DFT results

In2GaScN4 [I-4], +0.8% biaxial strain in the (100) plane / PBEsol / electron band mass 0.27 m₀
Ba2Al4AsP3 [#4], -1.5% uniaxial strain along [100] / r2SCAN+D3(BJ)+SOC (remark: doubtful: the k-points may have missed a band edge, or a crossing of bands) / electron band mass 0.67 m₀
Mg2GeSnN4 [#7], +1% biaxial strain in the (001) plane / PBE+D3(BJ) / electron band mass 0.19 m₀
ZrSi3C4 [#156] / PBEsol / electron band mass 0.23 m₀
YSc3InN5 [#8], +1% biaxial strain in the (010) plane / PBEsol / electron band mass 0.36 m₀
ZrGe2SiO8 [#12] / LDA / electron band mass 0.43 m₀
SnSi4C5 [P3m1], +1.12% shear strain between [1-100] and [11-20] / PBE (remark: doubtful) / electron band mass 0.34 m₀
MgCd5Se3Te3 [#156] / PBEsol / electron band mass 0.07 m₀